Calculated properties

crystal & symmetry & system & method & remark & E$_{surf}$ [J/m^2] & lab value \\
\hline
rock-salt HfN & Fm-3m & (001) surface, 13.5 Å film & PBE & doubtful: it includes the strain energy of another functional's geometry & 1.38 & - \\
SnPbAg & Fmmm, No. 69 & (110) facet, d$_{slab}$ = 7.4 Å & MACE-MPA-0 (machine-learned potential) & - & 0.40 & - \\
hexagonal close-packed nickel & - & (10-10) facet, d$_{slab}$ = 17.2 Å & EAM (force field) & - & 1.73 & Ni (fcc, Fm-3m): mean surface energy = 1.8 J/m² \\
ordered Mg$_{0.25}$Cd$_{0.25}$Zn$_{0.5}$O & Amm2, No. 38 & (010) facet, d$_{slab}$ = 8.0 Å & revPBE & doubtful: it includes the strain energy of another functional's geometry & 1.61 & - \\
hcp ruthenium & - & (0001) facet, d$_{slab}$ = 12.9 Å & WC & doubtful: it includes the strain energy of another functional's geometry & 2.97 & - \\
alpha-NiS & P63/mmc & (10-10) surface, 6.0 Å film & SevenNet-0 (machine-learned potential) & - & 0.14 & - \\
gamma-CuTi-type AgZr & - & (001) facet, d$_{slab}$ = 19.6 Å & r2SCAN & - & 2.49 & - \\
IrRu & R-3m, No. 166 & (11-20) facet, d$_{slab}$ = 5.4 Å & PBEsol & - & 3.39 & - \\